First-principles data

| Crystal | System | Theory | Remark | +3/+2 transition level above the VBM of bixbyite In2O3 [eV] |
|---|---|---|---|---|
| oxygen vacancy after H addition in the near-interface region of Al2O3 (amorphous) on In2O3(001) (bixbyite) | 5.2 Å into the a-Al2O3 from interface 1 | HISS | one site in one model; one charge is only metastable; the passivant doesn't stay bonded at the defect; the defect moves or rebonds away from this site; includes a wider rearrangement of the stack; its depth differs with its charge; the same calculation in HSE06 missed its lab check | 6.72 |